First-principles data

[PBEsol on r²SCAN geometries] elemental ruthenium (P63/mmc, hexagonal), Te on Ru's site at the I2 stacking fault on (0001) (remark: not checked against measurements; the reference site may not be converged): segregation energy at the site closest to the fault plane (negative = bound) = -0.852 eV
[RPBE on r²SCAN geometries] Mo (Im-3m), Rh on Mo's site at the top of the slip by 1/2[11-1] on (112) (remark: not checked against measurements): segregation energy at the site closest to the fault plane (negative = bound) = -0.881 eV
[r²SCAN+rVV10 on rescaled rev-vdW-DF2 geometries] Ag in place of one Si atom 3.1 Å below the Ni-terminated δ-Ni2Si(100) surface, axes b < a < c (remark: the same calculation in rev-vdW-DF2 missed its lab check on pure metals): impurity segregation energy, E(this site) − E(same site type 3.5 Å deep) = 0.09 eV
[rev-vdW-DF2] Al_Ti in C49-TiSi2(021) (Si termination, site depth 1.0 Å), axes a < c < b, Al relaxes off the site (remark: this method missed its lab check on pure metals; the real surface would probably be partly covered by its own adatoms; reference state: metastable, as a structure with a displaced host atom lies lower): impurity segregation energy, E(this site) − E(same site type 4.5 Å deep) = -1.36 eV
[r²SCAN] carborundum (F-43m, cubic), V on Si's site at the coherent twin boundary on (111), rotational twin, defect charge q = +1 (remark: not checked against measurements): dopant segregation energy at the site closest to the fault plane, taken from the side of the polar fault with the lower dopant energy, negative values meaning segregation is favored = 0.112 eV, dopant segregation energy at the most favorable site near the fault, taken from the side of the polar fault with the lower dopant energy, negative values meaning segregation is favored = 0.024 eV
[r²SCAN] ruthenium monoaluminide (Pm-3m, cubic), Ru on Al's site at the antiphase boundary on (110), R = 1/2[1-11], after in-plane sliding away from the ideal structure (remark: not checked against measurements): segregation energy at the site closest to the fault plane (negative = bound) = -0.270 eV
[PBEsol on r²SCAN geometries] GaN (P63mc), Fe on Ga's site at the prismatic stacking fault on (11-20), with a shift of 1/2[1-101], charge 0 (remark: not checked against measurements): segregation energy at the site closest to the fault plane (negative = bound) = -0.136 eV
[PBEsol on r²SCAN geometries] copper (Fm-3m, cubic), Co on Cu's site at the coherent twin boundary on (111) (remark: not checked against measurements): segregation energy at the site closest to the fault plane (negative = bound) = 0.032 eV, E_seg at the most stable site near the fault, negative for binding = -0.008 eV
[r²SCAN] iridium (Fm-3m, cubic), Ga on Ir's site at the intrinsic stacking fault on (111) (remark: not checked against measurements): segregation energy at the site closest to the fault plane (negative = bound) = -0.299 eV
[HSE06 on r²SCAN geometries] GaSb (F-43m), C on Sb's site at the intrinsic stacking fault on (111), charge -1 (remark: not checked against measurements): dopant segregation energy at the site closest to the fault plane, taken from the side of the polar fault with the lower dopant energy, negative values meaning segregation is favored = 0.069 eV, dopant segregation energy at the most favorable site near the fault, taken from the side of the polar fault with the lower dopant energy, negative values meaning segregation is favored = 0.025 eV
[PBEsol on r²SCAN geometries] Rh (Fm-3m), Zr on Rh's site at the top of the slip by 1/6[11-2] on (111) (remark: not checked against measurements): segregation energy at the site closest to the fault plane (negative = bound) = -0.159 eV, E_seg at the most stable site near the fault, negative for binding = -0.146 eV
[PBEsol on r²SCAN geometries] InN (P63mc), Sb on In's site at the I1 stacking fault on (0001), charge 0 (remark: not checked against measurements; the reference site may not be converged; the charge may not stay on the guest): segregation energy at the site closest to the fault plane (negative = bound) = -0.066 eV
[HSE06 on r²SCAN geometries] zinc monoselenide (F-43m, cubic), interstitial He at the intrinsic stacking fault on (111), in the q = 0 charge state (remark: not checked against measurements): segregation energy for the most stable site in the planar fault, with negative values meaning binding = -0.140 eV
[HSE06 on r²SCAN geometries] indium monoarsenide (F-43m, cubic), P on As's site at the antiphase boundary on (110), translated along the interface relative to the ideal geometry, total charge 0 (remark: not checked against measurements): segregation energy at the site closest to the fault plane (negative = bound) = 0.013 eV, E_seg at the most stable site near the fault, negative for binding = -0.017 eV
[r²SCAN (VASP)] germanium (Fd-3m, cubic), Al on Ge's site at the intrinsic stacking fault on (111), in the q = -1 charge state (remark: not checked against measurements): segregation energy at the site closest to the fault plane (negative = bound) = 0.003 eV, E_seg at the most stable site near the fault, negative for binding = -0.003 eV
[rev-vdW-DF2] silicon replacing one cobalt atom 3.0 Å beneath the CoSi(100) surface terminated by cobalt and silicon (remark: this method missed its lab check on pure metals; metastable, as a structure with a displaced host atom lies lower): impurity segregation energy, E(this site) − E(same site type 4.3 Å deep) = -0.52 eV